Computed values

beta-HfMo2O8 (C2/c) | r2SCAN meta-GGA | elastic constant (C11) 204 GPa | elastic constant (C12) 106 GPa | elastic constant (C13) 95.8 GPa | elastic constant (C22) 124 GPa | elastic constant (C23) 54.5 GPa | elastic constant (C33) 204 GPa
Ca2RuZn2 (Immm) | r2SCAN meta-GGA | elastic constant (C44) 19.1 GPa | elastic constant (C55) 1.1 GPa | elastic constant (C66) 53.2 GPa
Pd2SbTe (P-6m2) | r2SCAN meta-GGA | elastic constant (C11) 149 GPa | elastic constant (C12) 103 GPa | elastic constant (C13) 79.5 GPa | elastic constant (C33) 157 GPa | elastic constant (C44) 30.2 GPa
lanthanum molybdenum oxide La7Mo7O30 (R-3) | r²SCAN+U | elastic constant (C15) -6.4 GPa
Sc4RhZn3 intermetallic (Pmmm) | r2SCAN meta-GGA | elastic constant (C11) 131 GPa | elastic constant (C12) 73.6 GPa | elastic constant (C13) 81.1 GPa | elastic constant (C22) 166 GPa | elastic constant (C23) 33.3 GPa | elastic constant (C33) 170 GPa
Y3Cu2Zn4 intermetallic (C2/m) | r2SCAN meta-GGA | elastic constant (C11) 118 GPa | elastic constant (C12) 64.2 GPa | elastic constant (C13) 47.9 GPa | elastic constant (C22) 135 GPa | elastic constant (C23) 65.7 GPa | elastic constant (C33) 108 GPa
gadolinium zinc oxide Gd2ZnO4 (C2/m) | r2SCAN meta-GGA | elastic constant (C11) 232 GPa | elastic constant (C12) 105 GPa | elastic constant (C13) 91.9 GPa | elastic constant (C22) 176 GPa | elastic constant (C23) 82.5 GPa | elastic constant (C33) 219 GPa
bismuth magnesium tin oxide Bi2MgSnO6 (P2_1/c) | r2SCAN meta-GGA | elastic constant (C46) 1.3 GPa
TiPd2Au intermetallic (Pmmn) | r2SCAN meta-GGA | elastic constant (C44) 55.1 GPa | elastic constant (C55) 50.6 GPa | elastic constant (C66) 38.2 GPa
AlSiO3(OH) phase Egg | r2SCAN meta-GGA | elastic constant (C11) 261 GPa | elastic constant (C12) 2.0 GPa | elastic constant (C13) 169 GPa | elastic constant (C22) 212 GPa | elastic constant (C23) 123 GPa | elastic constant (C33) 498 GPa
CaPd4Zn2In intermetallic (R-3m) | r2SCAN meta-GGA (remark: elastically unstable) | elastic constant (C11) 153 GPa | elastic constant (C12) 103 GPa | elastic constant (C13) 88.5 GPa | elastic constant (C33) 136 GPa | elastic constant (C44) 8.6 GPa | elastic constant (C14) -15.9 GPa
titanium oxide Ti2O3 (Immm) | r²SCAN+U | elastic constant (C11) 274 GPa | elastic constant (C12) 105 GPa | elastic constant (C13) 157 GPa | elastic constant (C22) 443 GPa | elastic constant (C23) 117 GPa | elastic constant (C33) 231 GPa
α-ZnP2O6 | r2SCAN meta-GGA | elastic constant (C44) 54.8 GPa | elastic constant (C55) 48.8 GPa | elastic constant (C66) 34.1 GPa | elastic constant (C15) 13.1 GPa | elastic constant (C25) 1.1 GPa | elastic constant (C35) -30.7 GPa
LaAg intermetallic (Cmcm) | r2SCAN meta-GGA | elastic constant (C11) 55.6 GPa | elastic constant (C12) 47.5 GPa | elastic constant (C13) 36.6 GPa | elastic constant (C22) 69.2 GPa | elastic constant (C23) 48.7 GPa | elastic constant (C33) 71.1 GPa
bismuth cobalt ruthenium oxide Bi2CoRuO8 (Cmmm) | r²SCAN+U | elastic constant (C11) 322 GPa | elastic constant (C12) 9.0 GPa | elastic constant (C13) 154 GPa | elastic constant (C22) 315 GPa | elastic constant (C23) 79.9 GPa | elastic constant (C33) 330 GPa
monoclinic Rb2KYF6 | r2SCAN meta-GGA | elastic constant (C11) 48.7 GPa | elastic constant (C12) 30.8 GPa | elastic constant (C13) 24.0 GPa | elastic constant (C22) 52.6 GPa | elastic constant (C23) 20.9 GPa | elastic constant (C33) 56.9 GPa